Simulation summary

Q: What does ωB97M-V/SMD//B3LYP-D4 give for the aqueous cleavage of the Si-O bond of Si(OH)3-OAs(OH)2 (a cluster model of arsenic-doped oxide) by water (helped by NH3) (1 M etchant, 3 more waters treated explicitly, associative channel) (remark: this method missed its lab check; the change with temperature is unreliable)?
A: The Gibbs energy barrier at 80 °C (largest rise from the reactants or any minimum reached first) is 76.6 kJ/mol and the log10 of the Eyring rate per bond in s⁻¹ (80 °C, 1 mol/L of etchant) is 1.5.

Q: What does optB88-vdW//rev-vdW-DF2 give for the reaction NH* → H* + N* on Rh(211) precovered with 9.4 NH per nm² (1.07 nm² cell) (remark: the same calculation in rev-vdW-DF2 missed its lab check on clean surfaces' barriers)?
A: The activation barrier from the adsorbed reactant is 0.87 eV and the energy of the transition state less that on the clean surface, both relative to the gas is 1.08 eV.

Q: What does GGA-PBEsol give for randomly placed Ir atoms on W sites in wolfram in Im3̄m (N_defects/N_sites = 12.0/100)?
A: The density of states at the Fermi level is 0.66 states/(eV atom).

Task: estimate the r2SCAN+rVV10//rev-vdW-DF2 result for the reaction AlH(CH3)2* → AlH(CH3)* + CH3* on Al/Ni-terminated NiAl(110) precovered with 3.0 Me-amd per nm² (1.64 nm² cell, Me-amd: N,N'-dimethylacetamidinate) (remark: this method puts whole depositions too far uphill).
Answer: reaction energy (each species adsorbed separately) -0.48 eV

Task: estimate the RPBE//rev-vdW-DF2 result for the reaction 3 MoF6(g) + 7 SiH3CH3(g) → Mo3Si(s) + 6 SiF3CH3(g) + 21/2 H2(g) + CH3(g) (remark: this method missed its lab check, putting depositions too far uphill).
Answer: electronic reaction energy -17.97 eV, reaction free energy with each gas at 1 bar (200 °C) -22.23 eV, reaction free energy with each gas at 1 bar (300 °C) -23.04 eV and reaction free energy with each gas at 1 bar (400 °C) -23.87 eV

Task: estimate the r²SCAN result for TiSi2 in Fddd (C54 structure, axes b < a < c, in compression along [100], other stresses relaxed).
Answer: stiffness of the softest long-wavelength acoustic wave (at 10% compressive strain) 34.8 GPa

Task: estimate the HSE06 ΔSCF on r2SCAN geometries result for an O atom (neighbours Ga at 1.94 Å (which has 6 O), In at 2.19 Å (5 O), In at 2.22 Å (6 O), In at 2.27 Å (6 O); 2.46 Å from the defect) at interstitial H (charge -1; as H on metal; nearest metals In at 1.7 Å, In at 2.3 Å, Ga at 3.0 Å, In at 3.1 Å and Ga at 3.1 Å) in amorphous indium-gallium oxide (1:2 In:Ga) (remark: not checked against measurements; a learned potential made the glass; usually not the lowest form at this charge; without the cell's charged background, about 0.2 eV higher per unit of positive charge).
Answer: core-level O 1s binding-energy shift (relative to its element's mean in the defect-free film) -0.88 eV

Q: What does r²SCAN give for an O atom (bonded to 2 Ga and 2 Zn; 2.73 Å from the defect) at an O vacancy (charge +2; the missing O was bonded to 1 Ga and 3 Zn; nearest metals Zn at 2.3 Å, Zn at 2.5 Å, Zn at 2.6 Å, Ga at 2.8 Å and Zn at 3.2 Å) in a-In–Ga–Zn–O with cation ratio In:Ga:Zn = 1:3:6 (remark: not checked against measurements; a learned potential made the glass; includes a lasting rearrangement of the glass; without the cell's charged background, about 0.2 eV higher per unit of positive charge; with the core hole its sign may differ)?
A: The initial-state O 1s binding-energy shift (relative to its element's mean in the defect-free film) is 0.49 eV and the initial-state O 1s binding-energy shift (relative to the same atom without the defect) is 0.00 eV.

Task: estimate the r²SCAN result for an O atom (bonded to 4 Zn; 2.66 Å from the defect) at an O vacancy (charge +2; the missing O was bonded to 4 Zn; nearest metals Zn at 1.9 Å, Zn at 2.0 Å, Zn at 2.1 Å, Zn at 2.9 Å and Zn at 3.3 Å) in amorphous In-Zn oxide (In:Zn = 1:5) (remark: such values missed their lab check; a learned potential made the glass).
Answer: quadrupole coupling C_Q of ¹⁷O -1.78 MHz and field-gradient asymmetry η 0.55

Q: What does transition-state theory on rev-vdW-DF2//r2SCAN+rVV10 give for the reaction N-SiH2(NH2)* + NH3 → N-SiH(NH2)2* + H2 (co-reactant's ligand exchange; following N-H* + SiH2(NEt2)2 → N-SiH2(NEt2)* + HNEt2 and then N-SiH2(NEt2)* + NH3 → N-SiH2(NH2)* + HNEt2; the grafted Si is bonded to one NH of the surface) on β-Si₃N₄(0001) (NH₂: 6.0/nm², NH: 6.0/nm²) (calculated in a cell of 1.50 square nanometers) (remark: r2SCAN+rVV10 missed its lab check on barriers)?
A: The log10 of the rate constant of crossing the barrier in s⁻¹ (from the adsorbed state, 300 °C) is -1.3 and the log10 of the rate constant of crossing the barrier in s⁻¹ (from the adsorbed state, 400 °C) is 0.5.

Q: What does HSE06 ΔSCF on r2SCAN+rVV10 geometries give for a surface Hf atom (bonded to 5 O, and to Cl of the adsorbate; 0.8 Å below the adsorbate-free surface's top heavy atom; one of 2 alike) beside intact adsorbed TiCl4 on pristine monoclinic HfO₂(001) (adsorbed at a surface density of 0.95 × 10¹⁴ per cm²) (remark: its lab check passed, but had no case like this; the surface is metastable, as it has a lower form; at best metastable, as a reacted form is lower; less sure for a transition metal in a compound)?
A: The core-level Hf 4f7/2 binding-energy shift (relative to the substrate's own line) is -0.03 eV.

Task: estimate the HSE result for a defect pair of the C self-interstitial and the H interstitial in cubic diamond (carbon) (M_tot = 0 μ_B at q = +1, M_tot = 1 μ_B at q = 0) (remark: such energies were too low in their lab check).
Answer: vertical emission energy if radiative (electron capture at charge +1) 4.09 eV, vertical photoionization energy (electron release from charge 0) 4.31 eV, vertical emission energy if radiative (hole capture at charge 0) 0.99 eV and vertical photoionization energy (hole release from charge +1) 1.21 eV

Task: estimate the RPBE//r2SCAN+rVV10 result for the ligand transfer F* + AlCl(CH3)2 → Cl* + AlF(CH3)2, which hands Cl to a top Ga atom (originally bonded to 3 F and 2 O; already with 1 Cl in place of as many F) on fluorine-passivated β-Ga₂O₃(010) with 11.6 fluorine atoms per nm² (simulation cell with a 1.37 nm² cross-section parallel to the surface) (remark: not checked against measurements; the surface is metastable, as it has a lower form).
Answer: energy of the most strongly bound state found (relative to the separated reactants) -1.17 eV

Task: estimate the rev-vdW-DF2//r2SCAN+rVV10 result for the ligand transfer O* + BF3 → O-BF2* + F*, which hands F to a top Mg atom (originally bonded to 5 O) on bare MgO(100) (1.41 nm² cell) (remark: not checked against measurements).
Answer: adsorption energy before reaction (negative if bound) -1.95 eV and reaction energy (from the separated reactants to the product) 0.06 eV

Q: What does optB88-vdW//rev-vdW-DF2 give for PtI2 adsorbed on Pt(111) (remark: the same calculation in rev-vdW-DF2 missed its lab check on binding energies)?
A: The harmonic free energy of adsorption at 10 Pa (200 °C) is -2.96 eV, the harmonic free energy of adsorption at 10 Pa (300 °C) is -2.69 eV and the harmonic free energy of adsorption at 10 Pa (400 °C) is -2.41 eV.

Task: estimate the HSE06-D3(BJ)//r2SCAN+rVV10 with a CCSD(T) cluster correction result for the reaction O-SiH2Me* + H2O → O-SiHMe(OH)* + H2 (co-reactant's ligand exchange; following O-H* + SiH3Me → O-SiH2Me* + H2; the grafted Si is bonded to one O of the surface) on SiO₂(101) (α-cristobalite, 4.9 single silanols/nm²) (calculated in a cell of 1.63 square nanometers) (remark: not checked against measurements).
Answer: adsorption energy before reaction (negative if bound) -0.63 eV, reaction energy (from the separated reactants to the separated products) -1.35 eV, reaction energy (from the separated reactants to the adsorbed products, before desorption) -1.42 eV and desorption energy of the gaseous product 0.08 eV